DFT results

[rev-vdW-DF2] HfTaB₂ (P4/mmm): formation enthalpy = -0.7 eV per atom
[MS2] GeSi₂C₃ (P3m1) (remark: doubtful: it includes the strain energy of another functional's geometry): formation enthalpy = 0.6 eV per atom
[DFT-PBE] BaHfIr6Si4 (P6/mmm) (remark: doubtful: it includes the strain energy of another functional's geometry): formation enthalpy = -0.6 eV per atom
[DFT-PBEsol] GeSiN₂O (Cc), Cc ordering, 43% unlike pairs: formation enthalpy = -1.2 eV per atom
[MACE-MPA-0 (machine-learned potential)] Pt₂Pd₂SiGe₃ (Pm): formation enthalpy = -0.5 eV per atom
[MS2] Cs₂SnBrI₅ (I4mm) (remark: doubtful: it includes the strain energy of another functional's geometry): formation enthalpy = -1.2 eV per atom
[DFT-PBE] DyFe₄Sb₁₂ (Im3̄): formation enthalpy = -0.2 eV per atom
[rev-vdW-DF2] Sn₄Si₃C (Pm): formation enthalpy = 0.3 eV per atom
[MACE-MPA-0 (machine-learned potential)] TiZr2VN4 (P4mm): formation enthalpy = -1.5 eV per atom
[DFT-PBE] PbAl2ZrO6 (I-42m) (remark: doubtful: it includes the strain energy of another functional's geometry): formation enthalpy = -2.5 eV per atom
[DFT (LDA)] Tl₂Cu₂Cl₃Br₃ (Cm): formation enthalpy = -1.0 eV per atom
[DFT-PBEsol] ZrHf₃Si₈ (C222): formation enthalpy = -0.6 eV per atom
[DFT-PBE] Si₂GeSn (P3m1): formation enthalpy = 0.1 eV per atom
[DFT (LDA)] In₄PAs₂Sb (Amm2): formation enthalpy = -0.2 eV per atom
[DFT-PBE] CoSi (P6₃/mmc) (remark: doubtful: it includes the strain energy of another functional's geometry): formation enthalpy = -0.4 eV per atom [measured: CoSi (P213): formation enthalpy = -100.4 kJ/mol (298 K)]
[PBE+D3] Mg4CdO5 (Immm): formation enthalpy = -2.4 eV per atom